DFT results

CaAgSb in Pnma, H at an interstitial site, in the growth that favours it most by r²SCAN with HSE06 band edges → defect formation energy with EF halfway between the VBM and CBM 1.20 eV
MoAl₅ (0001) in P6₃22, top layer MoAl₂, then 3 Al by r2SCAN → work function 4.1 eV